First-principles data

Ba3Ra2Se6Sr [#8] by PET-MAD-S 1.6 (machine-learned potential) => formation energy -2.3 eV per atom
Mn2PtSn [#216] by r2SCAN (remark: not the ground state) => formation energy -0.2 eV per atom
Br3GaRb [#12] by PBEsol => formation energy -1.4 eV per atom
AsGa2In5Sb6 [#160] by r2SCAN => formation energy -0.2 eV per atom